Computed values

harmonic transition-state theory on rev-vdW-DF2 gives the reaction (CH3)2NNH2* → CH3N(CH2)NH2* + H* on Mo(110) precovered with 10.7 F per nm² (1.12 nm² cell) (remark: this method missed its lab check on clean surfaces' barriers; the layer has a lower arrangement that the search missed; the barrier may be too high, as the path starts above the reactants' lowest state; the layer rearranges into a higher form than its reference, and a lower one may exist; any barrier to entering the layer is left out; may be too fast, as any rise to the separated fragments isn't counted) a log10 of the reaction probability per collision from the gas (300 °C, if the layer doesn't block it) of 0.0.